PBE+D3 predicts that orthorhombic Ga2AlAs3 (Imm2) has a hole conductivity effective mass (directional harmonic mean) of 0.117 m_0.

r2SCAN predicts that rhombohedral MgCdSnGeO6 (R3) (+3% biaxial strain in the (0001) plane) has a hole conductivity effective mass (directional harmonic mean) of 2.090 m_0, an elastic strain energy of 22.06 meV atom⁻¹ and a half-trace of the in-plane stress tensor (compression negative) of 10.72 GPa.